DFT results

| crystal | symmetry | system | theory | remark | result | observed |
|---|---|---|---|---|---|---|
| A15 V3Ge | Pm-3n | - | BLYP | - | theoretical band-gap energy 0.00 eV | band gap = 0 eV (A15, a metal, no gap) |
| copper gold bismuth telluride CuAuBi2Te6 | Cm | +2.4% [001] uniaxial strain, lateral dimensions fixed | HSE06 | - | theoretical band-gap energy 0.49 eV | - |
| SrHgIn3 | I4mm | on the lattice of SrCuIn3 | r2SCAN+D3(BJ)+SOC | - | electronic DOS in a window of about ±0.2 eV centered on the Fermi energy 0.212 states/eV per atom | - |
| PF3 | Ama2 | P = 2 GPa | SG4 | doubtful | hole effective mass (harmonic mean over directions) 5.687 m0 | - |
| V3Al intermetallic | Cmcm | - | PET-OMAD-S (machine-learned potential) | - | V/N 13.5 A^3/atom | - |
| Ti2Mn2Co2AlGe | P-4m2 | - | PET-OMat-S (machine-learned potential) | - | C44 98.95 GPa; Voigt-Reuss-Hill Poisson ratio ν_VRH 0.277; polycrystalline longitudinal elastic wave velocity v_l 6.711 km/s; polycrystalline transverse sound velocity 3.728 km/s; Θ_D (elastic) 534.5 K | - |
| V6MnCo intermetallic | Cmmm | ordered Cmmm structure | HISS | doubtful: it includes the strain energy of another functional's geometry | energy relative to the P4/mmm ordering -4.636 meV atom⁻¹ | - |
| Zn2MgWO6 | P21/c | - | SevenNet-l3i5 (machine-learned potential) | - | V/N 10.9 A^3/atom | - |
| ordered SnZnTe0.75Se1.25 | Cmm2 | 58% unlike-species pairs, Cmm2 ordering | vdW-DF | - | theoretical band-gap energy 0.00 eV | - |
| Ba2SiO2S2 | P2_1/m | - | r²SCAN | - | effective mass of electrons 0.69 m0 | - |
| uranium copper antimonide U2Cu4Sb5 | I4/mmm | - | PBEsol+D3(BJ) | - | electronic DOS in a window of about ±0.4 eV centered on the Fermi energy 1.183 states/eV per atom; spin polarization around the Fermi energy 64.77 %; maximum spin magnetic moment on a single atom 1.741 μB | - |
| ordered Hf0.5Zr0.5Co2 | F-43m | - | SevenNet-l3i5 (machine-learned potential) | without LO-TO splitting | ω_max(Γ) 286 1/cm | - |